r2SCAN+rVV10 gives a free-standing (111) film of 5 cation layers cut from cubic (Fm-3m) HfO2 (with 2 H2O taken up on each face per 44 Å² cell) (remark: not checked against measurements; the film left that phase as it relaxed, and what it became depends on the search; sensitive to the arrangement of H) an interplanar spacing of cation planes 1 and 2, indexed from the surface with the higher vacuum energy level of 3.023 Å, an interplanar spacing of cation planes 2 and 3, indexed from the surface with the higher vacuum energy level of 3.014 Å, an interplanar spacing of cation planes 3 and 4, indexed from the surface with the higher vacuum energy level of 3.026 Å and an interplanar spacing of cation planes 4 and 5, indexed from the surface with the higher vacuum energy level of 3.069 Å.